Calculated properties

Within RPBE + harmonic transition-state theory on rescaled r2SCAN geometries and vibrations, diffusion of interstitial F in N6Ta5 (#193) (slowest axis, ∥ (001) plane) (remark: not checked against measurements; the real crystal is probably full of vacancies, unlike this ideal one; one saddle of the network is mostly a move of host atoms, with an assumed prefactor; most of the impurity would be trapped at vacancies, so a measured diffusivity would be lower) is found to have a log₁₀ D (D in m²/s) at 100 °C of -50.2, a log₁₀ D (D in m²/s) at 400 °C of -30.9, a log₁₀ D (D in m²/s) at 800 °C of -21.9, a diffusion Ea (local Arrhenius slope, 400 °C) of 3.21 eV and a common logarithm of the diffusion frequency factor D₀ in m²/s at 400 °C of -6.8. Within r2SCAN+rVV10 + harmonic transition-state theory on rescaled r2SCAN geometries and vibrations, O migration by the interstitial mechanism in ZrB2 (P6/mmm) (in the slowest direction, along [001]) (remark: not checked against measurements) is found to have a log₁₀ D (D in m²/s) at 100 °C of -21.8, a log₁₀ D (D in m²/s) at 400 °C of -14.9, a log₁₀ D (D in m²/s) at 800 °C of -11.9, a diffusion Ea (local Arrhenius slope, 400 °C) of 1.14 eV and a common logarithm of the diffusion frequency factor D₀ in m²/s at 400 °C of -6.4. Diffusion of interstitial F in MoSi2 (molybdenum disilicide) (#139) (direction of minimum diffusion coefficient: [001]) was studied in PBEsol + harmonic transition-state theory on rescaled r2SCAN geometries and vibrations (remark: not checked against measurements; most of the impurity would be trapped at vacancies, so a measured diffusivity would be lower), where its log₁₀ D (D in m²/s) at 100 °C equals -14.4, its log₁₀ D (D in m²/s) at 400 °C equals -10.9, its log₁₀ D (D in m²/s) at 800 °C equals -9.3, its diffusion Ea (local Arrhenius slope, 400 °C) equals 0.58 eV and its common logarithm of the diffusion frequency factor D₀ in m²/s at 400 °C equals -6.5. one additional H atom incorporated in an amorphous Ti42C17N41 matrix (ensemble average over cells, tunneling effects ignored) was studied in PBEsol + harmonic transition-state theory on rescaled r2SCAN geometries and vibrations (remark: not checked against measurements; for H in metallic glasses such barriers are mostly above the measured ones; a learned potential made the glass; may be off by several orders of magnitude), where its log₁₀(D/m² s⁻¹) at 25 °C equals -30.8, its log₁₀(D/m² s⁻¹) at 100 °C equals -25.9 and its log₁₀(D/m² s⁻¹) at 400 °C equals -17.1. Within RPBE + harmonic transition-state theory on rescaled r2SCAN geometries and vibrations, diffusion of interstitial N in NbAl3 (niobium trialuminide) (#139) (fast-diffusion direction, parallel to the (001) plane) (remark: not checked against measurements) is found to have a log₁₀ D (D in m²/s) at 100 °C of -21.8, a log₁₀ D (D in m²/s) at 400 °C of -14.6, a log₁₀ D (D in m²/s) at 800 °C of -11.3, a diffusion Ea (local Arrhenius slope, 400 °C) of 1.19 eV and a common logarithm of the diffusion frequency factor D₀ in m²/s at 400 °C of -5.6. Within r2SCAN+rVV10 + harmonic transition-state theory on rescaled r2SCAN geometries and vibrations, diffusion of interstitial Ar in TiAl (titanium aluminide) (#123) (direction of minimum diffusion coefficient: [001]) (remark: not checked against measurements; run without spin, though r2SCAN would give the crystal moments; most of the impurity would be trapped at vacancies, so a measured diffusivity would be lower; reaching this path from the most stable site may cost more) is found to have a log₁₀ D (D in m²/s) at 100 °C of -23.5, a log₁₀ D (D in m²/s) at 400 °C of -15.5, a log₁₀ D (D in m²/s) at 800 °C of -11.9, a diffusion Ea (local Arrhenius slope, 400 °C) of 1.33 eV and a common logarithm of the diffusion frequency factor D₀ in m²/s at 400 °C of -5.6.